Simulation summary

amorphous HfO2 bearing 6.7 OH groups per square nanometer, surface Hf atom (bonded to 6 O, and to Cl of the adsorbate; 3.0 Å below the adsorbate-free surface's top heavy atom) beside intact adsorbed AlMeCl2, adsorption density 0.84 nm⁻²; r2SCAN on r2SCAN+rVV10 geometries (remark: one small patch, and a learned potential made the glass; partly dissociated, with a bond stretched by over 18%); Bader charge of Hf (ground state): 2.65 e; Bader charge of Hf (with the core hole, counting its charge): 2.78 e